First-principles data

## BaSr₃Sn₄O₁₂ (Im3̄m)
rigid-ion Morse (force field) results
remark: doubtful: the cell and its end members may not have kept one structure
ΔE_mix vs. Pm3̄m BaSnO₃ and Pm3̄m SrSnO₃: 0.703 meV per atom